LiInTe2 (P3m1, no. 156) was studied in DFT-PBEsol, where its ΔE_f equals -0.5 eV/atom.

Within rev-vdW-DF2, an ultrathin sheet of Na2ReI6 (R-3, no. 148) (2 layers) is found to have a maximum spin magnetic moment on a single atom of 2.299 Bohr magnetons.